compound & case & theory & remark & result \\
\hline
non-crystalline Si-La-Al-O-N (cation ratio Si:La:Al = 72:23:5, N/(N+O) = 0.31) & - & hybrid DFT (HSE06) & a learned potential made the glass & computed band gap (tail states included) 4.528 eV \\
a-Mo–Al–Si (49 at.% Mo, 22 at.% Al and 29 at.% Si) & - & DFT (r2SCAN) & a learned potential made the glass; this method failed its lab check & κ_total(100 K) 1.60 W/m-K; κ_total(150 K) 2.26 W/m-K; κ_total(200 K) 2.87 W/m-K; κ_total(250 K) 3.47 W/m-K; κ_total(400 K) 5.24 W/m-K; κ_total(500 K) 6.44 W/m-K \\
amorphous Si58Al33B9 oxide & - & r2SCAN+rVV10 & a learned potential made the glass & Cahill-Pohl minimum thermal conductivity at room temperature 1.1 W/m-K; high-temperature k_min from the Cahill model 1.3 W/m-K; compressional wave velocity 6.19 km s⁻¹; transverse sound velocity 3.65 km s⁻¹ \\
non-crystalline HfO (atomic ratio Hf:O = 33.3:66.7) & yttrium dopant on a hafnium site (Y_Hf), site average & DFT (r2SCAN) & the same calculation in HSE06 failed its lab check; a learned potential made the glass & (1-/0) level relative to the valence band maximum 0.27 eV \\
non-crystalline zinc tin hafnium oxide (Sn/(Zn+Sn+Hf) = 0.12, Hf/(Zn+Sn+Hf) = 0.08) & - & r2SCAN+rVV10 & a learned potential made the glass & harmonic phonon specific heat at 100 K 0.204 J/g·K; harmonic phonon specific heat at 150 K 0.290 J/g·K; harmonic phonon specific heat at 200 K 0.355 J/g·K; harmonic phonon specific heat at 250 K 0.402 J/g·K; harmonic phonon specific heat at room temperature 0.436 J/g·K; harmonic phonon specific heat at 400 K 0.477 J/g·K \\
non-crystalline Ge–Te–Se–S (27 at.% Ge, 24 at.% Te, 21 at.% Se and 28 at.% S) & - & r2SCAN with HSE06's shift & a learned potential made the glass; this method failed a lab check: Tauc gap, between like materials & computed Tauc-plot optical bandgap 1.163 eV \\
non-crystalline TiNbBiOx (Ti:Nb:Bi = 74:20:6) & - & r2SCAN+rVV10 & a learned potential made the glass & Cahill-Pohl minimum thermal conductivity at room temperature 1.1 W/m-K; high-temperature k_min from the Cahill model 1.3 W/m-K; compressional wave velocity 5.84 km s⁻¹; transverse sound velocity 3.09 km s⁻¹ \\
amorphous TiO2 & interstitial Cl & hybrid DFT (HSE06) & this method missed its lab check; a learned potential made the glass & σ[ε_vert(0→+1) − E_VBM] over sites 0.26 eV; σ[ε_vert(0→-1) − E_VBM] over sites 0.45 eV \\
non-crystalline SnGaZnOx (Sn:Ga:Zn = 61:32:7) & - & r2SCAN+rVV10 & a learned potential made the glass & Born effective charge averaged over Ga atoms 3.10 e; Born effective charge averaged over O atoms -2.06 e; Born effective charge averaged over Sn atoms 4.10 e; Born effective charge averaged over Zn atoms 2.25 e \\
non-crystalline Ge–Sb–Se (13 at.% Ge, 57 at.% Sb and 30 at.% Se) & - & r2SCAN+rVV10 & a learned potential made the glass; this method failed its lab check; its conductivities tend to be low & vibrational thermal conductivity at 100 K in the Allen–Feldman model 0.151 W/m-K; vibrational thermal conductivity at 150 K in the Allen–Feldman model 0.158 W/m-K; vibrational thermal conductivity at 200 K in the Allen–Feldman model 0.161 W/m-K; vibrational thermal conductivity at 250 K in the Allen–Feldman model 0.162 W/m-K; vibrational thermal conductivity at 400 K in the Allen–Feldman model 0.163 W/m-K; vibrational thermal conductivity at 500 K in the Allen–Feldman model 0.164 W/m-K \\
amorphous Si65La30B5 oxynitride with 15% N & - & r2SCAN+rVV10 & a learned potential made the glass & harmonic phonon specific heat at 500 K 0.629 J/g·K; harmonic phonon specific heat at 600 K 0.664 J/g·K \\
non-crystalline AlNaSiOx (Al:Na:Si = 43:29:28) & - & r2SCAN+rVV10 & a learned potential made the glass; this method failed its lab check; its conductivities tend to be low & vibrational thermal conductivity at 100 K in the Allen–Feldman model 0.457 W/m-K; vibrational thermal conductivity at 150 K in the Allen–Feldman model 0.638 W/m-K; vibrational thermal conductivity at 200 K in the Allen–Feldman model 0.761 W/m-K; vibrational thermal conductivity at 250 K in the Allen–Feldman model 0.849 W/m-K; vibrational thermal conductivity at 400 K in the Allen–Feldman model 0.996 W/m-K; vibrational thermal conductivity at 500 K in the Allen–Feldman model 1.05 W/m-K \\
amorphous Zr50Cu50 & - & DFT (r2SCAN) & a learned potential made the glass; this method failed its lab check & κ_total(600 K) 9.35 W/m-K \\
amorphous Al2O3 & Fe on Al's site & hybrid DFT (HSE06) & this method failed its lab check; a learned potential made the glass; often metastable & σ of ε(-1/-2) − E_VBM over sites 0.17 eV \\
non-crystalline GaInWOx (Ga:In:W = 66:17:17) & - & DFT (r2SCAN) & a learned potential made the glass & static dielectric constant ε0 10.930 \\
amorphous Pb48Te52 oxide & - & r2SCAN+rVV10 & a learned potential made the glass & electronic contribution to the dielectric constant 4.51; static dielectric constant ε0 21.2 \\